First-principles data

compound, space group, system, theory, remark, ΔEf [eV]
CrNi2, I4/mmm, "neutral Ni-on-Cr antisite, 27-atom cell, Ni-rich", r2SCAN+rVV10, doubtful: it includes the strain energy of another functional's geometry, 0.41
CsKCdSn, Amm2, "neutral Cs vacancy, 32-atom cell, from the pure elements", HSE06, doubtful: it includes the strain energy of another functional's geometry, 1.14
rhombohedral Pd3AgSe6, "R3, #146", "neutral Ag_{Pd} (site 1 of 3), 40-site supercell, all Δμ = 0 relative to the elemental phases", r2SCAN, -, 1.09
Mg14AlSn, P312, "neutral Mg vacancy (next to 2 Al and 10 Mg), 48-atom cell, from the pure elements", r2SCAN, -, 0.77
tetragonal Ca2Pd3AuSi4, "P-4m2, #115", "neutral V_{Pd} (site 3 of 3), 40-site supercell, all Δμ = 0 relative to the elemental phases", HSE06, doubtful: it includes the strain energy of another functional's geometry, 2.09
trigonal In5Ga3Se5S3, "P3m1, #156", "neutral S_{Ga} (site 3 of 3), 48-site supercell, all Δμ = 0 relative to the elemental phases", r2SCAN, doubtful: it includes the strain energy of another functional's geometry, 2.59
trigonal TaSn3S2Se6, "P3m1, #156", "neutral V_{Ta}, 48-site supercell, all Δμ = 0 relative to the elemental phases", PET-MAD-S 1.6 (machine-learned potential), doubtful: it includes the strain energy of another functional's geometry, 3.15
orthorhombic Li3RhH4, "Cmcm, #63", "neutral Li_{i}, 48-site supercell, all Δμ = 0 relative to the elemental phases", MACE-MPA-0 (machine-learned potential), -, -0.52
tetragonal V7Ge, "I4/mmm, #139", "neutral Vac_{Ge}, supercell of 32 atoms, under germanium-rich conditions", HSE06, doubtful: it includes the strain energy of another functional's geometry, 4.71
hexagonal CaCuSb, "P63/mmc, #194", "neutral V_{Ca}, 24-site supercell, all Δμ = 0 relative to the elemental phases", r2SCAN, -, 3.42
monoclinic Mo4S5SeTe2, "Pm, #6", "neutral V_{S} (site 3 of 5), 24-site supercell, all Δμ = 0 relative to the elemental phases", MACE-MPA-0+D3(BJ) (machine-learned potential), -, 3.37
La8GeSe7, I4/mmm, "neutral Ge-on-Se antisite (site 1 of 3), 32-atom cell, from the pure elements", SevenNet-l3i5 (machine-learned potential), -, 2.22
Y3Sc3In2N8, Pm, "neutral Y interstitial, 32-atom cell, from the pure elements", r2SCAN, doubtful, 8.53
Hf3ZrS5Te3, Pm, "neutral S vacancy (site 2 of 5), 24-atom cell, from the pure elements", rVV10, -, 4.19
tetragonal NbRu2Pt, "P4/mmm, #123", "neutral V_{Pt}, 32-site supercell, all Δμ = 0 relative to the elemental phases", r2SCAN+SOC, doubtful: it includes the strain energy of another functional's geometry, 3.91
orthorhombic CdHg3S2Te2, "Amm2, #38", "neutral V_{Hg} (site 2 of 2), 32-site supercell, all Δμ = 0 relative to the elemental phases", PBEsol, -, 1.63